Calculated properties

At the PBE level, CoCu₂Ti (P4mm, #99) (remark: doubtful) shows a density of states within about 0.2 eV of the Fermi level of 0.565 states/eV per atom.